First-principles data

Q: What does r²SCAN give for cubic BaAl2 intermetallic (Fd-3m, cubic)?
A: The ωp is 4.87 eV, the root mean square (RMS) electron velocity on the Fermi surface is 6.77 ×10⁵ m/s and the ρλ is 15.0 ×10⁻¹⁶ Ω m².

Q: What does r²SCAN give for tetragonal La2Rh2GeSi (P4mm, tetragonal)?
A: The DOS(EF) is 0.45 per eV per atom.

Task: estimate the r²SCAN result for monoclinic gadolinium tungsten oxide Gd2WO6 (P2/c, monoclinic).
Answer: electron effective mass for density of states calculations 5.4 m_e, effective conduction band density of states (300 K) 3.2e+20 cm⁻³, energy difference from the first conduction band to the next with the same spin 0.00 eV, hole effective mass mh* 8.7 m_e, density of states effective mass of holes 7.1 m_e and hole effective density of states (Nv) at room temperature 4.8e+20 cm⁻³

Q: What does r²SCAN give for Pd8InGa2 (Immm)?
A: The nearest-neighbour bond length d(Pd–Ga) is 2.56 Å, the closest Pd–Pd contact distance is 2.72 Å and the nearest-neighbour bond length d(Pd–In) is 2.74 Å.

Q: What does r²SCAN+U+rVV10 give for SrPbMnBr6 (P-31c)?
A: The hull distance is 56 meV atom⁻¹, the mass density is 4.65 g/cm3 and the SOC-corrected formation energy is -1.489 eV atom⁻¹.

Task: estimate the r²SCAN+rVV10 result for monoclinic potassium bismuth neptunium telluride K3Bi2NpTe6 (C2/m, monoclinic).
Answer: mean atoms-in-molecules (AIM) charge on K 0.79 e, mean atoms-in-molecules (AIM) charge on Bi 0.90 e, mean atoms-in-molecules (AIM) charge on Np 1.69 e and mean atoms-in-molecules (AIM) charge on Te -0.98 e

Task: estimate the r²SCAN shifted to the HSE06 gap result for monoclinic silver gold sulfide AgAuS3 (P2_1/c, monoclinic).
Answer: long-wavelength limit of the optical refractive index n∞ 2.63, clamped-ion dielectric permittivity ε(∞) 6.91, index of refraction n for 589 nm light 2.91, optical anisotropy Δn in the long-wavelength limit 0.234, refractive-index anisotropy at 589 nm 0.328 and direct absorption onset at α = 1 μm⁻¹ 1.93 eV

Q: What does r²SCAN give for tetragonal Cu2AuPSe4 (I-42m, tetragonal)?
A: The volume per atom is 21.6 Å^3/atom.

Task: estimate the r²SCAN result for orthorhombic BaAlSn intermetallic (Pnma, orthorhombic).
Answer: ωp 2.54 eV, root mean square (RMS) electron velocity on the Fermi surface 5.54 ×10⁵ m/s, ρλ 44.7 ×10⁻¹⁶ Ω m², ħω_p,min 1.86 eV, maximum plasma frequency 2.82 eV and electrical resistivity times electron mean free path (ρ·λ) for transport along the best axis 36.5 ×10⁻¹⁶ Ω m²

Task: estimate the r²SCAN result for Sr4ZrN4 (P-1).
Answer: elastic constant C44 24.9 GPa, elastic constant C55 29.6 GPa, elastic constant C66 35.1 GPa, elastic constant C14 7.0 GPa, elastic constant C15 12.3 GPa and elastic constant C16 -1.6 GPa

Q: What does r²SCAN give for ZrFe3Si2 (C2/m)?
A: The ΔEf is -0.46 eV atom⁻¹.

Task: estimate the r²SCAN+rVV10 result for triclinic C14H9Cl2N3O3S (P-1, triclinic).
Answer: ΔEf -0.11 eV atom⁻¹